Simulation summary

## O_ad on Ru(0001)
rev-vdW-DF2 results
q_ads (Bader): -0.87 e
adsorption-induced work function change at a coverage of one adsorbate per 1.02 nm²: 0.04 eV
highest harmonic wavenumber of the adsorbate: 467 cm^-1

## β-carborundum, Nb atom occupying a C lattice site (NbC), 1E20 defects/cm3 of charge +1, Nb relaxes away from the ideal site, phonon scattering by carriers not included
HSE06 (partly with r2SCAN force constants) + T-matrix and Boltzmann transport results
remark: the same calculation in r2SCAN missed its lab check on dopants that give free carriers; the defect's scattering is probably a little low; may not be converged in the phonon mesh; from a small supercell, whose images affect the defect strongly
lattice thermal conductivity at 300 K with defect scattering from force-constant changes only: 227 W/m·K

## amorphous 3:1:2 indium-gallium-zinc oxide, O atom (bonded to 2 In, 1 Ga and 1 Zn; 2.27 Å from the defect) at interstitial H (charge +1; as a hydroxyl; nearest metals Zn at 2.5 Å, Ga at 2.5 Å, In at 2.6 Å, In at 2.8 Å and In at 2.9 Å)
HSE06 on r2SCAN geometries results
remark: such values missed their lab check; a learned potential made the glass
nuclear quadrupole coupling constant C_Q of ¹⁷O: 4.34 MHz

## InGaZnO4 in a low-density amorphous state at 4.75 g/cm³, In atom (bonded to 5 O; 3.98 Å from the defect) at an O vacancy holding one H (charge +1; as H on metal; the missing O was bonded to 2 In, 1 Ga and 1 Zn; nearest metals Zn at 2.1 Å, Ga at 2.2 Å, In at 2.6 Å, In at 2.7 Å and Ga at 3.3 Å)
r²SCAN results
remark: such values missed their lab check, which had only other elements; a learned potential made the glass
¹¹⁵In NMR quadrupolar coupling parameter C_Q: 218 MHz
asymmetry η_Q of the quadrupole coupling tensor: 0.86

## Ge in place of one Al atom 2.1 Å below the Al/Ru-terminated RuAl(110) surface
rev-vdW-DF2 results
remark: this method missed its lab check on pure metals
Ge_Al defect formation energy with chemical potentials from solid Ge and solid Al: 0.52 eV
solute segregation energy (zero at the corresponding site 4.2 Å deep, negative where this site is more stable): 0.02 eV

## low-k organosilicate glass (SiCOH) with a 1:3 CH3:Si ratio (Si30C10O55H30 supercell), reaction Si-O + H2 → Si-H + H-O of one molecule with one Si-O bond, one typical scissile bond of 1.61 Å in the bare host, first coordination shell of the Si to be attacked: 4 O, of the leaving O: 2 Si subtending 132°
r2SCAN+rVV10 results
remark: the glass is a bond-switching model
net Bader charge of the silicon atom under attack: 3.27 e
Bader charge on the leaving O atom: -1.63 e

## gaseous ZrCl4(C2H4)⁻, doublet, anion of: tetrachloro(ethylene)zirconium
ωB97X-D3(BJ) results
zero-point vibrational energy: 1.553 eV

## β-Si3N4(0001) with 6.0 NH2/nm² and 6.0 NH/nm², band of the N-H stretch of weakly hydrogen-bonded NH bonded to two Si (2 modes per cell) at the reacting site before the step N-H* + SiH2I2 → N-SiH2I* + HI, cell area 1.5 nm²
PBEsol results
remark: such values missed their lab check in r2SCAN+rVV10
intensity-weighted harmonic frequency ΣI_iω_i/ΣI_i: 3162 cm^-1

## aqueous Si-O scission with NH2O⁻ as the etching species (Si(OH)2F-OSi(OH)3 cluster for SiO2), 3 additional explicit water molecules, 1 M etchant, associative mechanism
B3LYP-D4/C-PCM results
remark: this method missed its lab check
free energy difference at 25 °C between the two points that fix the ωB97M-V barrier (upper minus lower): 51.0 kJ mol⁻¹

## exit-channel complex of the gas-phase AlH(CH3)2 + NH2 → AlH(CH2)(CH3) + NH3 abstraction, spin doublet
ωB97M-V//ωB97X-D3(BJ) results
remark: not checked against measurements
H − H(separated reactants) at 298 K: -133.2 kJ mol⁻¹

## the second transition state in the aqueous cleavage of the Ti-O bond of Ti(OH)3-OTi(OH)3 (a cluster model of TiO2) by HBr, 3 further explicit waters, etchant at 1 mol/L, its parts already together, a path on which the metal first binds the new group; at this point: Ti-O breaks
ωB97M-V/SMD//B3LYP-D4 results
IAO partial charge of the central Ti: 1.31 e
IAO-derived partial atomic charge on the O being displaced: -0.77 e

## Os (space group P63/mmc), Li on Os's site at the I2 stacking fault on (0001)
PBEsol on r2SCAN geometries results
remark: not checked against measurements; the reference site may not be converged
segregation energy at the site closest to the fault plane (negative = bound): -0.385 eV